Computed values

We ran r2SCAN meta-GGA on FeGaO3 (space group P63/mmc) and found that its strong-absorption onset (α = 10 μm⁻¹) is 2.307 eV, its reflectivity R(λ = 589 nm) is 22.96 %, its n(589 nm) is 2.816, its extinction coefficient at 589 nm is 0.245, its n(193 nm) is 1.347 and its extinction coefficient at 193 nm is 0.927.

We ran r2SCAN meta-GGA on CoPS (space group Pmn21, #31) and found that its strong-absorption onset (α = 10 μm⁻¹) is 1.559 eV, its reflectivity R(λ = 589 nm) is 44.62 %, its n(589 nm) is 4.627, its extinction coefficient at 589 nm is 1.326, its n(193 nm) is 1.696 and its extinction coefficient at 193 nm is 2.382.

When Li2CdSiSe4 (space group Pmn21, #31) is calculated with HSE06 hybrid DFT, the strong-absorption onset (α = 10 μm⁻¹) is 3.973 eV, the reflectivity R(λ = 589 nm) is 16.28 %, the n(589 nm) is 2.353, the extinction coefficient at 589 nm is 0.000, the n(193 nm) is 2.280 and the extinction coefficient at 193 nm is 1.405.

We ran AM05 on Si (space group P43212) and found that its strong-absorption onset (α = 10 μm⁻¹) is 1.660 eV, its reflectivity R(λ = 589 nm) is 61.65 %, its n(589 nm) is 7.127, its extinction coefficient at 589 nm is 2.878, its n(193 nm) is 0.649 and its extinction coefficient at 193 nm is 2.732. In the lab, Si (Fd-3m) shows a refractive index of 3.42 (infrared).

We ran GGA-PBEsol on ordered Sr0.25Ca0.75Po (space group Pm-3m, #221) ((110) plane strained biaxially by +1.5%, remaining dimensions unchanged) and found that its strong-absorption onset (α = 10 μm⁻¹) is 2.318 eV, its reflectivity R(λ = 589 nm) is 32.04 %, its n(589 nm) is 3.585, its extinction coefficient at 589 nm is 0.279, its n(193 nm) is 1.021 and its extinction coefficient at 193 nm is 2.071.

When BaSnO2 (space group Pmmn, #59) is calculated with rev-vdW-DF2, the strong-absorption onset (α = 10 μm⁻¹) is 1.475 eV, the reflectivity R(λ = 589 nm) is 13.48 %, the n(589 nm) is 2.106, the extinction coefficient at 589 nm is 0.301, the n(193 nm) is 1.856 and the extinction coefficient at 193 nm is 1.419.

When AuGaS2 (space group I-42d, #122) (in the unit cell of AgGaS2) is calculated with r2SCAN meta-GGA, the strong-absorption onset (α = 10 μm⁻¹) is 2.139 eV, the reflectivity R(λ = 589 nm) is 28.23 %, the n(589 nm) is 3.200, the extinction coefficient at 589 nm is 0.439, the n(193 nm) is 2.452 and the extinction coefficient at 193 nm is 1.679.

We ran DSH on InAl4As4Sb (space group I-4m2) and found that its strong-absorption onset (α = 10 μm⁻¹) is 2.872 eV, its reflectivity R(λ = 589 nm) is 29.19 %, its n(589 nm) is 3.349, its extinction coefficient at 589 nm is 0.068, its n(193 nm) is 1.667 and its extinction coefficient at 193 nm is 2.798.

When Li2BaSiO4 (space group I-42m, #121) (+2% (100) biaxial strain) is calculated with B3PW91, the strong-absorption onset (α = 10 μm⁻¹) is 7.808 eV, the reflectivity R(λ = 589 nm) is 6.515 %, the n(589 nm) is 1.685, the extinction coefficient at 589 nm is 0.000, the n(193 nm) is 1.902 and the extinction coefficient at 193 nm is 0.000.

We ran r2SCAN meta-GGA on B6NP5 (space group Pmm2, #25) (+3% (001) biaxial strain) and found that its strong-absorption onset (α = 10 μm⁻¹) is 3.678 eV, its reflectivity R(λ = 589 nm) is 26.67 %, its n(589 nm) is 3.135, its extinction coefficient at 589 nm is 0.057, its n(193 nm) is 3.697 and its extinction coefficient at 193 nm is 3.146.

We ran GGA-PBEsol on Mg3Al2P4 (space group C2/c, #15) and found that its strong-absorption onset (α = 10 μm⁻¹) is 2.595 eV, its reflectivity R(λ = 589 nm) is 34.73 %, its n(589 nm) is 3.868, its extinction coefficient at 589 nm is 0.093, its n(193 nm) is 1.149 and its extinction coefficient at 193 nm is 2.621.

When Hf2ZrSnO8 (space group P-42m, #111) is calculated with GGA-PBEsol, the strong-absorption onset (α = 10 μm⁻¹) is 4.281 eV, the reflectivity R(λ = 589 nm) is 15.92 %, the n(589 nm) is 2.328, the extinction coefficient at 589 nm is 0.000, the n(193 nm) is 2.412 and the extinction coefficient at 193 nm is 1.055.

We ran HSE06+D3 on AuS2Cl (space group C2221, #20) (-1% strain applied along the [100] axis) and found that its strong-absorption onset (α = 10 μm⁻¹) is 1.989 eV, its reflectivity R(λ = 589 nm) is 36.46 %, its n(589 nm) is 3.857, its extinction coefficient at 589 nm is 0.831, its n(193 nm) is 2.072 and its extinction coefficient at 193 nm is 0.867.

We ran GGA-PBEsol on Mg2ZnCdO4 (space group P1) (P1 order) and found that its strong-absorption onset (α = 10 μm⁻¹) is 3.299 eV, its reflectivity R(λ = 589 nm) is 14.71 %, its n(589 nm) is 2.244, its extinction coefficient at 589 nm is 0.009, its n(193 nm) is 2.017 and its extinction coefficient at 193 nm is 0.813.

We ran r²SCANh on Ag3P11 (space group Cm, #8) (-2% (100) biaxial strain) and found that its strong-absorption onset (α = 10 μm⁻¹) is 2.361 eV, its reflectivity R(λ = 589 nm) is 34.79 %, its n(589 nm) is 3.866, its extinction coefficient at 589 nm is 0.189, its n(193 nm) is 1.947 and its extinction coefficient at 193 nm is 2.391.

When SiSe2 (space group Ibam) (at 6 GPa) is calculated with DSH, the strong-absorption onset (α = 10 μm⁻¹) is 3.871 eV, the reflectivity R(λ = 589 nm) is 20.69 %, the n(589 nm) is 2.669, the extinction coefficient at 589 nm is 0.000, the n(193 nm) is 3.177 and the extinction coefficient at 193 nm is 1.807.

We ran HSE06 hybrid DFT on In2Ga2Al3As7 (space group R3m, #160) (in the unit cell of In2Ga2Al3P7) and found that its strong-absorption onset (α = 10 μm⁻¹) is 3.038 eV, its reflectivity R(λ = 589 nm) is 29.66 %, its n(589 nm) is 3.389, its extinction coefficient at 589 nm is 0.082, its n(193 nm) is 2.026 and its extinction coefficient at 193 nm is 3.097.

When SrCu2O4 (space group I41/a, #88) is calculated with GGA-PBEsol, the strong-absorption onset (α = 10 μm⁻¹) is 1.226 eV, the reflectivity R(λ = 589 nm) is 37.18 %, the n(589 nm) is 3.446, the extinction coefficient at 589 nm is 1.475, the n(193 nm) is 1.885 and the extinction coefficient at 193 nm is 0.564.

When CaLi4P2 (space group R-3m, #166) is calculated with GGA-PBEsol, the strong-absorption onset (α = 10 μm⁻¹) is 2.255 eV, the reflectivity R(λ = 589 nm) is 36.20 %, the n(589 nm) is 4.020, the extinction coefficient at 589 nm is 0.068, the n(193 nm) is 1.389 and the extinction coefficient at 193 nm is 2.274.

When NaCu3ZrSe2S2 (space group Cmm2, #35) is calculated with r²SCAN0+SOC, the strong-absorption onset (α = 10 μm⁻¹) is 4.550 eV, the reflectivity R(λ = 589 nm) is 16.28 %, the n(589 nm) is 2.353, the extinction coefficient at 589 nm is 0.000, the n(193 nm) is 1.819 and the extinction coefficient at 193 nm is 1.395.

When Pb2SnHf3O9 (space group Cmmm, #65) is calculated with LAK, the strong-absorption onset (α = 10 μm⁻¹) is 3.676 eV, the reflectivity R(λ = 589 nm) is 18.76 %, the n(589 nm) is 2.528, the extinction coefficient at 589 nm is 0.000, the n(193 nm) is 2.426 and the extinction coefficient at 193 nm is 1.645.

We ran mBJ on In2TaNbO8 (space group P2, #3) and found that its strong-absorption onset (α = 10 μm⁻¹) is 4.824 eV, its reflectivity R(λ = 589 nm) is 11.86 %, its n(589 nm) is 2.050, its extinction coefficient at 589 nm is 0.000, its n(193 nm) is 2.375 and its extinction coefficient at 193 nm is 0.946.

We ran GW (G0W0 from PBE) on perovskite CdTiO3 (space group Pnma, #62) and found that its strong-absorption onset (α = 10 μm⁻¹) is 4.024 eV, its reflectivity R(λ = 589 nm) is 17.60 %, its n(589 nm) is 2.445, its extinction coefficient at 589 nm is 0.000, its n(193 nm) is 1.812 and its extinction coefficient at 193 nm is 1.098.

When ordered Hf0.75Ti0.25Se2 (space group R-3m, #166) (in the unit cell of Hf3ZrSe8) is calculated with HSE06+D3(BJ), the strong-absorption onset (α = 10 μm⁻¹) is 1.871 eV, the reflectivity R(λ = 589 nm) is 37.33 %, the n(589 nm) is 3.950, the extinction coefficient at 589 nm is 0.841, the n(193 nm) is 2.139 and the extinction coefficient at 193 nm is 1.748.

When SiSSe (space group P21/c, #14) (+1% strain applied along the [001] axis) is calculated with rev-vdW-DF2, the strong-absorption onset (α = 10 μm⁻¹) is 3.184 eV, the reflectivity R(λ = 589 nm) is 21.82 %, the n(589 nm) is 2.753, the extinction coefficient at 589 nm is 0.000, the n(193 nm) is 2.434 and the extinction coefficient at 193 nm is 1.811.

When chalcopyrite CuBSe2 (+1% (100) biaxial strain) is calculated with r2SCAN meta-GGA, the strong-absorption onset (α = 10 μm⁻¹) is 2.653 eV, the reflectivity R(λ = 589 nm) is 30.32 %, the n(589 nm) is 3.450, the extinction coefficient at 589 nm is 0.005, the n(193 nm) is 2.693 and the extinction coefficient at 193 nm is 1.776.

We ran r2SCAN meta-GGA on TlYbF3 (space group Pm-3m) (on the lattice of CsYbF3) and found that its strong-absorption onset (α = 10 μm⁻¹) is 5.084 eV, its reflectivity R(λ = 589 nm) is 7.434 %, its n(589 nm) is 1.750, its extinction coefficient at 589 nm is 0.000, its n(193 nm) is 2.182 and its extinction coefficient at 193 nm is 0.892.

We ran SG4 on orthorhombic perovskite MgGeO3 and found that its strong-absorption onset (α = 10 μm⁻¹) is 4.102 eV, its reflectivity R(λ = 589 nm) is 12.30 %, its n(589 nm) is 2.080, its extinction coefficient at 589 nm is 0.000, its n(193 nm) is 2.131 and its extinction coefficient at 193 nm is 0.631. Experimentally, MgGeO3 (phase not stated) has a refractive index of 1.741 (at 589 nm, least principal value).

We ran HSE06 hybrid DFT on Ba2CuInO3S (space group P4/nmm, #129) (applied [110]–[001] shear of +3%) and found that its strong-absorption onset (α = 10 μm⁻¹) is 3.651 eV, its reflectivity R(λ = 589 nm) is 16.49 %, its n(589 nm) is 2.362, its extinction coefficient at 589 nm is 0.100, its n(193 nm) is 2.469 and its extinction coefficient at 193 nm is 0.781.

We ran r2SCAN meta-GGA on TiGeO4 (space group I-4) (on the lattice of SiGeO4) and found that its strong-absorption onset (α = 10 μm⁻¹) is 5.255 eV, its reflectivity R(λ = 589 nm) is 9.037 %, its n(589 nm) is 1.860, its extinction coefficient at 589 nm is 0.000, its n(193 nm) is 2.477 and its extinction coefficient at 193 nm is 0.547.

When tetragonal SrSnO3 (space group I4/mcm) (-2.4% uniaxial strain along [110]) is calculated with r2SCAN meta-GGA, the strong-absorption onset (α = 10 μm⁻¹) is 4.223 eV, the reflectivity R(λ = 589 nm) is 11.28 %, the n(589 nm) is 2.011, the extinction coefficient at 589 nm is 0.000, the n(193 nm) is 2.302 and the extinction coefficient at 193 nm is 0.326.

We ran r2SCAN meta-GGA on Be2Si2PAs3 (space group C2, #5) and found that its strong-absorption onset (α = 10 μm⁻¹) is 3.108 eV, its reflectivity R(λ = 589 nm) is 30.49 %, its n(589 nm) is 3.466, its extinction coefficient at 589 nm is 0.004, its n(193 nm) is 1.799 and its extinction coefficient at 193 nm is 2.909.